| Crystal | Space group | Case | experiment | Functional | Remark | Result |
|---|---|---|---|---|---|---|
| Cu2SnP2Cl2 | Fmm2 | ε_[001] = -1.2%, uniaxial | - | PBE+D3(BJ) | - | length of lattice vector a 6.103 Å; b 7.923 Å; c lattice constant 11.84 Å; crystal density 4.395 g cm⁻³; ⟨d_NN⟩ 2.333 Å; shortest P–neighbor distance in the first coordination shell 2.128 Å |
| ordered In0.5Al0.5As | F-43m | - | - | PBE0 | - | computed E_g^dir 2.180 eV |
| RuCoAl2 | P4/mmm | - | - | r²SCAN | - | lowest Γ-point phonon frequency excluding acoustic modes (imaginary reported as negative) 186.9 cm⁻¹ |
| W3MoSe8 | P-6m2 | -1% biaxial strain in the (0001) plane | - | PBE+D3(BJ) | - | harmonic mean of the directional hole effective masses 0.951 m₀; energy relative to the unstrained structure 3.015 meV per atom; average in-plane stress (σ_xx + σ_yy)/2 (tensile > 0) -2.393 GPa |
| MnFe2Pd4Ni5 | P4mm | -3.6% biaxial strain in the (110) plane, other dimensions held | - | PBEsol | - | magnetic moment per atom 1.16 μB per atom |
| beta-Sn3N4 | - | ε_[0001] = +1%, uniaxial | - | PBEsol | - | mean transverse normal strain -0.281 % |
| Ag2HgSn | F-43m | - | - | PBEsol | - | volume 20.2 Å³/atom |
| Au3Cu3Sn5Bi intermetallic | P3m1 | - | - | PBEsol | - | electronic DOS in a window of about ±0.4 eV centered on the Fermi energy 0.358 states/eV per atom |
| Ga3Al2PAs4 | R3m | ε_[0001] = -1%, uniaxial | - | PBE | - | energy relative to the unstrained structure 0.968 meV per atom; σ (uniaxial, tension positive) -1.281 GPa |
| Cu4CoPtNi2 intermetallic | P4/mmm | - | - | MACE-MPA-0 (machine-learned potential) | - | G_Hill 64.74 GPa; VRH-averaged elastic modulus E 171.6 GPa; elastic stiffness constant C11 205.8 GPa; elastic stiffness constant C12 148.5 GPa; elastic stiffness constant C13 137.4 GPa; elastic stiffness constant C33 214.6 GPa |
| NaAuTe | P4/nmm | - | - | r²SCAN | - | lowest Γ-point phonon frequency excluding acoustic modes (imaginary reported as negative) -51.50 cm⁻¹ |
| TiTaNbRu3 intermetallic | Pmm2 | at 8 gigapascals | - | SevenNet-l3i5 (machine-learned potential) | - | volume 15.1 Å³/atom |
| calcium magnesium fluoride (CaMgF4) | Cmmm | - | - | HSE06@PBE | - | computed band gap 8.88 eV |
| sodium silver phosphide (Na3Ag3P2) | Pmmm | - | - | MACE-MPA-0 (machine-learned potential) | without LO-TO splitting | highest optical phonon frequency at Γ 455 cm⁻¹ |
| W2S3Se | P-6m2 | P-6m2 order with 15% unlike pairs | - | PBE+D3(BJ) | - | volume 18.0 Å³/atom |
| ordered Hf0.5Zr0.5N | P-6m2 | - | - | r²SCAN | - | electronic DOS in a window of about ±0.4 eV centered on the Fermi energy 0.249 states/eV per atom |
| fluorite-type GeO2 | - | - | GeO2 (amorphous): formation enthalpy -128.3 kcal/mol, or -1.855 eV/atom (298 K, glass) | PBE | - | E_f -0.91 eV atom⁻¹ |
| La2PtSi6 | Amm2 | -2.4% biaxial strain in the (001) plane, other dimensions held | - | PET-OMat-S (machine-learned potential) | - | energy relative to the unstrained structure 15.08 meV per atom; average in-plane stress (σ_xx + σ_yy)/2 (tensile > 0) -5.186 GPa |
| gadolinium oxide (Gd2O3) | P6/mmm | - | Gd2O3 (Ia-3): density 7.61 g/cm³ | PBEsol | - | crystal density 6.288 g cm⁻³; ⟨d_NN⟩ 2.316 Å; length of lattice vector a 5.992 Å; c lattice constant 3.079 Å; minimum nearest-neighbour distance for Gd 2.316 Å |
| K2MnP2O7 | P-42_1m | - | - | r²SCAN | - | magnetic moment per atom 0.00 μB per atom |
| Sn2SiGe3 | P3m1 | - | - | LDA | - | E_f 0.08 eV atom⁻¹ |
| hafnium titanium nitride (HfTi2N3) | I4/mmm | - | - | PBE | - | volume 10.4 Å³/atom |
| InAgP2O6 | C2 | - | - | PBE+D3 | - | volume 12.8 Å³/atom |
| Ca3Ag3P2As | P-6 | - | - | PET-OMat-S (machine-learned potential) | - | volume 20.7 Å³/atom |
| scandium lutetium aluminum oxide (ScLuAl2O6) | P4/mmm | - | - | PBE | - | harmonic mean of the directional hole effective masses 0.697 m₀ |
| strontium tin titanium oxide (Sr2SnTiO6) | P4/mmm | relaxed from P4mm | - | r²SCAN | - | computed E_g^dir 2.751 eV |
| In2MgPb intermetallic | P6_3/mmc | - | - | TPSS | doubtful: the k-mesh, or the interpolation on it, may be too coarse | electronic DOS in a window of about ±0.2 eV centered on the Fermi energy 0.403 states/eV per atom |
| manganese titanium tin oxide (MnTi2SnO6) | R3 | (0001) in-plane biaxial strain of +1% | - | PBEsol | - | volume 11.7 Å³/atom |
| indium aluminum sulfide (InAlS3) | C2/m | - | - | MACE-MPA-0 (machine-learned potential) | - | lowest Γ-point phonon frequency excluding acoustic modes (imaginary reported as negative) -52.38 cm⁻¹ |
| cobalt silicide (CoSi) | Pmmn | - | - | PBE | doubtful: it includes the strain energy of another functional's geometry | E − E(P213) 186.0 meV per atom |
| ScTeCl | - | 2D slab, cell parameters taken from GaTeCl | - | HSE06 | - | computed band gap 2.85 eV |
| lithium niobium oxide (Li5NbO5) | C2/m | - | - | PBE | - | volume 10.0 Å³/atom |